When C on O's site next to Ta on Hf's site in monoclinic HfO2 [P21/c] (charge -1, on the O site with 4 Hf at 2.14 to 2.25 Å) is calculated with r²SCAN, the Bader atomic charge at a single Hf site (distance to defect centre: 3.0 Å) is 2.56 e, the O Bader charge (mean of 2 atoms, 3.2 Å from defect centre) is -1.29 e, the Bader atomic charge at a single O site (distance to defect centre: 3.3 Å) is -1.30 e, the O Bader charge (mean of 2 atoms, 3.4 Å from defect centre) is -1.29 e, the Bader atomic charge at a single O site (distance to defect centre: 3.5 Å) is -1.35 e and the Bader atomic charge at a single O site (distance to defect centre: 3.7 Å) is -1.35 e.